r2SCAN+rVV10 predicts that triclinic C₁₂H₂₄CdN₁₀O₁₀ (space group No. 2) has a mean atoms-in-molecules (AIM) charge on Cd of 1.44 e, a mean atoms-in-molecules (AIM) charge on C of 0.91 e, a mean atoms-in-molecules (AIM) charge on O of -1.25 e, a mean atoms-in-molecules (AIM) charge on N of -0.84 e and a mean atoms-in-molecules (AIM) charge on H of 0.36 e.

r2SCAN+rVV10 predicts that tetragonal La₅BaSe₈ (space group No. 82) has a mean atomic volume of 27.4 Å³ per atom.

DFT (r2SCAN) gives tetragonal Au₂Zr₃Hf (space group No. 99) a N(EF) of 0.40 per eV per atom.

DFT (r2SCAN) gives tetragonal Al₄Co₅Cr (space group No. 123) a perceptual lightness L* of 75, a CIE a* of -1, a CIELAB b* of -1 and a CIELAB chroma of 1.

DFT (r2SCAN) gives CsAgH2 (space group I-42d) a principal EFG component Vzz at the Cs site of 0.013 ×10²¹ V/m², an EFG asymmetry (Cs) of 0.00, an absolute value of the nuclear quadrupole coupling constant of cesium of 0.0011 MHz, a maximum cesium nuclear quadrupole resonance (NQR) frequency of 0.0002 MHz, a principal EFG component Vzz at the Ag site of 0.099 ×10²¹ V/m² and an EFG asymmetry (Ag) of 0.00.

DFT (r2SCAN) predicts that orthorhombic Ga₃La₃Ge (space group No. 44) has an elastic stiffness constant C11 of 125 GPa, an elastic stiffness constant C12 of 31.0 GPa, an elastic stiffness constant C13 of 25.1 GPa, an elastic stiffness constant C22 of 96.7 GPa, an elastic stiffness constant C23 of 37.1 GPa and an elastic stiffness constant C33 of 128 GPa.

DFT (r2SCAN) gives tetragonal Ga₂AuRh₂ (space group No. 127) a mean atomic volume of 14.8 Å³ per atom.

hybrid DFT (HSE06) predicts that monoclinic MnTeO₄ (space group No. 13) has a max abs(m) in Mn atomic spheres of 4.19 Bohr magnetons.

hybrid DFT (HSE06) predicts that orthorhombic La₃SbAs₂ (space group No. 71) has a theoretical band gap with SOC of 0.00 eV.

DFT (r2SCAN) predicts that Ti3CuGa3 (space group C2/m) has a N(EF) of 0.52 per eV per atom.

DFT (r2SCAN) predicts that tetragonal Ir₂NbTa₅ (space group No. 115) has an interband part of Im ε(ω) at a photon energy of 3 eV of 19 and an interband part of Im ε(ω) at a photon energy of 5 eV of 9.0.

r2SCAN + spin-orbit coupling predicts that rhombohedral Tl₂ICl (space group No. 160) has a valence-band spin splitting of 0.00 meV, a conduction band spin-splitting energy of 230 meV and a CB spin-splitting coefficient α of 1.4 eV Å.